DFT results

crystal; symmetry; case; method; remark; result
Pd2Si; P-62m; Fe2P-type structure, in tension along [0001], other stresses relaxed; RPBE; "the same calculation in r2SCAN missed its lab check; in r2SCAN an instability sets in before the peak"; theoretical tensile strength, taken at the first true-stress peak 20.4 GPa
aluminum nitride; P6_3mc, hexagonal; ordered substitutional alloy with B occupying 1/4 of the Al sites, wurtzite structure, neutral Al3BN4 cell of symmetry Cm, B fills whole (0001) planes, in tension along [0001], other stresses relaxed; PBEsol; "not checked against measurements; the cell distorts with no load, and only one orientation of that was followed; B has broken a bond, so the cell is no longer wurtzite; earlier instabilities weren't tested"; "theoretical tensile strength, taken at the first true-stress peak 52.4 GPa; critical engineering strain ε_c at peak tensile stress 17.5 %; relative change in theoretical tensile strength σ_th vs. the pure host 27.6 %"
GaSb; F-43m; in tension along [110], other stresses relaxed; HSE06 on r²SCAN geometries; "the same calculation in r2SCAN missed its lab check; a rough estimate, from a coarse k-mesh"; theoretical tensile strength (estimated at the strain of the r2SCAN stress peak) 9.85 GPa
Mo5Si3; I4/mcm; W5Si3-type structure, in tension along [001], other stresses relaxed; PBEsol; "the same calculation in r2SCAN missed its lab check; in r2SCAN an instability sets in before the peak"; theoretical tensile strength, taken at the first true-stress peak 31.5 GPa
hexagonal cadmium sulfide; P6_3mc, hexagonal; wurtzite phase, under uniaxial tensile stress in the [10-10] direction; r²SCAN; "this method missed its lab check; the crystal gives way abruptly"; theoretical tensile strength, taken at the first true-stress peak 9.42 GPa
trigonal tin disulfide; P-3m1, trigonal; 1T polytype, pulled in tension in the [10-10] direction, other stresses relaxed; r²SCAN+rVV10; "this method missed its lab check; in r2SCAN+rVV10 an instability sets in before the peak"; "theoretical tensile strength, taken at the first true-stress peak 10.7 GPa; normalised ideal strength σ_id/E 0.087"
cubic iron; Im-3m, cubic; tensile axis ∥ [110], all other σ_ij = 0; RPBE; "the same calculation in PBEsol missed its lab check; functionals differ widely for this metal; in PBEsol an instability sets in before the peak"; theoretical tensile strength, taken at the first true-stress peak 30.4 GPa
Si3N4; P31c; α-Si3N4-type structure, in tension along [0001], other stresses relaxed; PBEsol; the same calculation in r2SCAN missed its lab check; theoretical tensile strength, taken at the first true-stress peak 57.0 GPa
titanium nitride; Fm-3m, cubic; ordered substitutional alloy with Nb occupying 1/8 of the Ti sites, neutral Ti7NbN8 cell of symmetry Fm-3m, in tension along [100], other stresses relaxed; PBEsol; "not checked against measurements; earlier instabilities weren't tested; the pure host has one before its peak"; "theoretical tensile strength, taken at the first true-stress peak 35.3 GPa; critical engineering strain ε_c at peak tensile stress 12.5 %"
interstitial N at the Σ5 (210)[001] symmetric tilt grain boundary in fcc Cu; -; one N atom per 0.14 nm² of boundary, pulled along its normal at 0 K with the lateral lattice held, 30-site bicrystal 3.6 Å across at its narrowest with boundaries 12 Å apart; RPBE; "not checked against measurements; a rearranged structure's, as it gave way in part first, so it may depend much on the loading steps; usually a few % past an instability"; σ_ideal (peak normal tensile stress) 12.3 GPa
hexagonal zinc oxide; P6_3mc, hexagonal; WZ phase, relaxed [2-1-10] tensile test, constant P = −2 GPa, σ and ε referenced to the hydrostatic state; HSE06 on r²SCAN geometries; not checked against measurements; theoretical tensile strength (estimated at the strain of the r2SCAN stress peak) 19.9 GPa
ruthenium; P6_3/mmc, hexagonal; ordered substitutional alloy with Ca occupying 1/16 of the Ru sites, charge-neutral Ru15Ca cell with P-6m2 symmetry, under [0001] uniaxial tensile stress, remaining stresses zero; r²SCAN; "not checked against measurements; run without spin, though a magnetic state lies lower at the highest stress; earlier instabilities weren't tested; the pure host has one before its peak"; "theoretical tensile strength, taken at the first true-stress peak 28.1 GPa; critical engineering strain ε_c at peak tensile stress 17.5 %; relative change in theoretical tensile strength σ_th vs. the pure host -38.2 %"
germanium; Fd-3m, cubic; ordered substitutional alloy with P occupying 1/16 of the Ge sites, charge-neutral Ge15P cell with R3m symmetry, under [111] uniaxial tensile stress, remaining stresses zero; RPBE; "not checked against measurements; earlier instabilities weren't tested"; "theoretical tensile strength, taken at the first true-stress peak 9.29 GPa; critical engineering strain ε_c at peak tensile stress 16.3 %; relative change in theoretical tensile strength σ_th vs. the pure host -14.8 %"
Be; P63/mmc; in tension along [2-1-10], other stresses relaxed; PBEsol; the same calculation in r2SCAN missed its lab check; theoretical tensile strength, taken at the first true-stress peak 21.3 GPa
Ge3N4; P63/m; β-Si3N4-type structure, in tension along [0001], other stresses relaxed; r²SCAN; this method missed its lab check; "theoretical tensile strength, taken at the first true-stress peak 38.5 GPa; normalised ideal strength σ_id/E 0.099"